First-principles data

Compound	Space group	Case	Method	Remark	Result	experiment
Si	Fd-3m, cubic	Sb_Si at the 60° perfect dislocation, Burgers vector 1/2⟨110⟩, line along ⟨110⟩, glide plane (111), core structure: glide set, with a 5/7 ring and its core atoms paired along the line, one defect per 15.4 Å of line	dielectric-dependent r2SCAN hybrid on r2SCAN geometries	the same calculation in r2SCAN missed its lab check	binding energy to the dislocation in charge state +1 (positive = attractive) 0.49 eV	-
rutile TiO2 with 2 Al for Ti and 2 Sb for Ti in 8 formula units	-	lowest arrangement found, stress-free, space group Cmmm, the ideal rutile cell's axes a ≤ b	r2SCAN+rVV10	not checked against measurements	cell parameter a 4.567 angstrom; b-axis lattice constant 4.567 angstrom; cell length c 2.959 angstrom; volume per formula unit 30.85 Å^3	-
InGaZnO₄ (amorphous, low density, 5.53 g/cm³)	-	In atom (bonded to 5 O; 3.45 Å from the defect) at interstitial H (charge -1; as H on metal; nearest metals In at 1.8 Å, In at 2.1 Å, Zn at 2.9 Å, In at 3.4 Å and In at 3.5 Å)	DFT (r2SCAN)	such values missed their lab check, which had only other elements; a learned potential made the glass; usually not the lowest form at this charge; the sign means little, as η is near 1	¹¹⁵In quadrupolar coupling constant C_Q 231 MHz; electric field gradient asymmetry parameter 0.91	-
first transition state in the aqueous oxidation of the Si-Si bond of Si(SiH3)(OH)F-SiH3 (a cluster model of silicon) by peracetic acid	-	3 further explicit waters, etchant at 1 mol/L, multistep oxidation; at this point: Si-O forms and H transfer	B3LYP-D4/C-PCM	-	Si–Si(leaving group) distance 2.357 angstrom; imaginary-mode frequency νi (magnitude) 134 cm⁻¹; Si-O distance (forming bond) 2.210 angstrom; ∠(forming bond, bond to LG) 85 degrees	-
conversion of the ring species cyclo[CH₂CH₂CH₂CH₂CH₂CH₂]* to cyclo[CH₂CH₂CH₂CH₂CH₂CH]* with release of H* onto Co(0001)	-	-	r2SCAN+rVV10//rev-vdW-DF2	the same calculation in rev-vdW-DF2 missed its lab check	ETS − EIS, with the adsorbed reactant as initial state 0.91 eV; transition-state energy referenced to the vapor-phase reactant 0.22 eV	-
GaP	-	La substitutional on Ga (La_Ga), N_defect = 1E+20 cm-3, zero defect charge	HSE06 (partly with r2SCAN force constants) + T-matrix and Boltzmann transport	the same calculation in r2SCAN missed its lab check; from a small supercell, whose images affect the defect strongly	lattice thermal conductivity κL at room temperature in the mass-only approximation for defect scattering 50.8 W m⁻¹ K⁻¹; κL (300 K, defect IFC perturbation only) 31.5 W m⁻¹ K⁻¹	-
La₃Se₄	I-43d, cubic	relaxed using the r2SCAN functional	r2SCAN + spin-orbit coupling + Boltzmann transport with a constant relaxation time	the same calculation in r2SCAN missed its lab check on Hall coefficients for a constant mean free path; without dispersion, so weakly bound layers or chains may lie too far apart	ordinary Hall effect (OHE) coefficient at 295 K (weak field, negative for electrons) -12.2 ×10⁻¹⁰ m³/C	-
C54 TiSi2(100) with a flat, clean surface	-	primitive surface cell, with a the shortest axis and c the longest	PBEsol + Boltzmann transport	the same calculation in r2SCAN missed its lab check on pure metals	diffusivity of surface scattering, 1 - p (0 if perfectly specular) 0.429; excess resistivity × film thickness per surface, thick-film limit, mean over current directions 11.27 μΩ cm nm; Δρ·d per surface, thick-film limit, I ∥ [010] 10.55 μΩ cm nm; Δρ·d per surface, thick-film limit, I ∥ [001] 12.00 μΩ cm nm; diffuse scattering fraction 1 - p before relaxation (0 for specular scattering) 0.385; resistivity size-effect coefficient per surface, Δρ × t, thick-film limit, diffuse limit (p = 0) 26.27 μΩ cm nm	-
clean CoSi₂(111) surface with Si–Co–Si trilayer termination	-	surface Si atom (bonded to 4 Co and 2 Si, and to N of the adsorbate; 1.3 Å below the adsorbate-free surface's top heavy atom) beside reacted NF3 (split into N (on Co and Si) and 3 × F (on Si)), adsorbate coverage of 0.91 per nm²	r2SCAN ΔSCF on r2SCAN+rVV10 geometries	its lab check passed, but had no case like this; other products may be lower	binding energy of the Si 2p3/2 photoemission line (zero at the Fermi level, calibrated using one measured line) 99.92 eV; Si 2p3/2 core-level shift with respect to the substrate line 0.53 eV; initial-state component of the Si 2p3/2 binding energy shift with respect to the substrate line 0.32 eV; ΔBE_final(Si 2p3/2) vs. substrate peak 0.21 eV	-
Ni₃Si₂	Cmcm, orthorhombic	-	RPBE//rev-vdW-DF2	-	enthalpy of formation -0.5 eV/atom	Ni3Si2 (orthorhombic, Cmc21): formation enthalpy -224 kJ/mol (298 K)
4H-SiC (0001) surface with the remaining sites H-covered	-	reaction SiCl2(g) + CH3* → CH2(SiHCl2)* (insertion in a surface bond) at a surface Si atom, Si-H at a neighbouring site, 0.98 nm² periodic surface cell	ωB97M-V//r2SCAN+rVV10	not checked against measurements	E_ads before reaction (negative = bound) -0.36 eV; overall reaction energy, from the separated reactants to the product -1.49 eV	-
hydroxylated monoclinic HfO₂(001) surface (7.6 bridging OH/nm²)	-	C atom (in C8H25HfN4; bonded to 3 H and N; C-N 1.45 Å; one of 6 alike) of reacted Hf(NMe2)4 (turned into C8H25HfN4 (with H from the slab, on Hf and O)), adsorbate coverage of 0.95 per nm²	r2SCAN ΔSCF on r2SCAN+rVV10 geometries	not checked against measurements; other products may be lower	C 1s CLS vs. the C site with one N and 3 H as bonded neighbours in gas-phase TDMAHf 0.05 eV; initial-state (IS) shift of the C 1s core-electron binding energy from that of C attached to 3 H and N in gaseous Hf[N(CH₃)₂]₄ 0.96 eV; ΔBE_final-state(C 1s) vs. C bonded to 3 H and N in Hf(NMe2)4(g) -0.91 eV	-
Σ3 (552)/(112)[1-10] asymmetric tilt grain boundary in fcc Cu	-	-	DFT (r2SCAN)	-	min. Cu-Cu interatomic distance, d_min 2.43 angstrom	-
gaseous W(O)Me	-	name: methyloxotungsten	B2GP-PLYP-D3(BJ)//ωB97X-D3(BJ)	not checked against measurements	first vertical ionization energy 7.86 eV; adiabatic ionization energy 7.37 eV; vertical electron affinity (VEA) 1.28 eV; electron affinity E(optimized neutral) − E(optimized anion) 1.33 eV; vertical detachment energy of the anion 1.33 eV	-
5-layer stack of WSe2 in AbA CaC BcB CbC BcB stacking	-	site order: bottom to top, uppercase = anion	r2SCAN+rVV10	-	lattice constant set equal to that of the freestanding monolayer 3.303 angstrom	-
gas-phase dissociation SiH2(iBu) → SiH(iBu) + H	-	-	CCSD(T)//ωB97X-D3(BJ)	not checked against measurements	BDE at 0 K 2.85 eV	-
O vacancy in a stack of monoclinic HfO₂(010) sandwiched between Mo(110) electrodes	-	in monoclinic HfO₂, 4.5 Å from the outermost electrode layer at interface 2, site with 3 Hf nearest neighbours, areal density 9.4×10¹³ cm⁻²	DFT (r2SCAN)	one site in one model; another charge is nearly as low	q at EF of the electrode 1 e; defect-induced gain in Bader electrons of the electrode 0.31; smallest Hf-Hf separation across the vacancy 3.36 angstrom	-
[Ta(O₂)(OH)₅]²⁻ in aqueous solution	-	distorted pentagonal bipyramidal, singlet, ligand bound by 2 O; ligand, in any protonation state: peroxide	ωB97M-V/SMD//B3LYP-D4 with no outer waters	-	IAO net charge q(Ta) 1.91 e; IAO fragment charge of the O₂ ligand -1.12 e; average IAO charge per hydroxide ligand -0.56 e; highest IAO charge on any H atom 0.383 e	-
gaseous IrCp(CO)(CNMe)⁺	-	doublet, cation of: carbonyl(cyclopentadienyl)(methyl isocyanide)iridium	ωB97X-D3(BJ)	-	Hirshfeld spin population of the CO ligand 0.10; Hirshfeld spin population on the methyl isocyanide ligand 0.08	-
the gas-phase reaction Cu(iPr-amd) → CuH + CH3CH(CH3)NC(CH3)NC(CH3)CH3	-	iPr-amd: N,N'-diisopropylacetamidinate	ωB97M-V//PBE0-D3(BJ)	this method missed its lab check on main-group barriers; the saddle lies below the separated products	enthalpy of activation at 298 K for a single step 70.2 kJ/mol	-
gas-phase ion-pair formation e⁻ + ZnMeCl → ZnMe⁺ + Cl⁻ + e⁻	-	-	B2GP-PLYP-D3(BJ)//ωB97X-D3(BJ)	not checked against measurements	0 K thermochemical threshold energy 8.34 eV	-
single Cu atom on S-deficient freestanding monolayer 1T-TiS₂, one S atom removed from the top surface	-	-	RPBE on r2SCAN+rVV10 geometries	not checked against measurements; assumes that the spin changes freely	through-layer migration barrier for an atom landing on the upper face, relative to its landing site 0.97 eV; through-layer migration barrier for an atom landing on the lower face, relative to its landing site 1.39 eV	-
the aqueous cleavage of the Si-N bond of Si(OH)3-NHBH2 (a cluster model of SiBN) by HF with H3O⁺	-	3 further explicit waters, etchant at 1 mol/L, its parts already together, associative path	ωB97M-V/SMD//B3LYP-D4	this method missed its lab check	ΔE(IM3, adduct) relative to separated reactants -47.1 kJ/mol; E_elec rel. to isolated reactants (TS4, Si-N breaking) -43.4 kJ/mol; relative electronic energy of the product complex (separated reactants set to zero) -111.6 kJ/mol	-
Ta	Im-3m, cubic	random distribution of interstitial nitrogen, 3.0 defects per 100 lattice sites, static lattice, directionally averaged	LDA + Kubo-Greenwood on PBEsol geometries	not checked against measurements	ρ0 13.8 μΩ·cm; specific residual resistivity of the defects ρ0/c 4.6 μΩ cm per % of sites	-